Computed values

At the GGA-PBEsol level, rhombohedral HgSbAs (space group R3m) shows a lowest zone-center optical phonon frequency (negative if imaginary) of 46.03 cm⁻¹.

According to GGA-PBEsol, orthorhombic Hf₃GaN (space group Cmcm) has a lowest zone-center optical phonon frequency (negative if imaginary) of 89.77 cm⁻¹.

According to MACE-MPA-0 (machine-learned potential), orthorhombic TiNiAl₂ (space group Cmcm) has a lowest zone-center optical phonon frequency (negative if imaginary) of 111.5 cm⁻¹.

At the GGA-PBEsol level, rhombohedral Ir₃Co₂ (space group R3̄m) shows a lowest zone-center optical phonon frequency (negative if imaginary) of 67.48 cm⁻¹.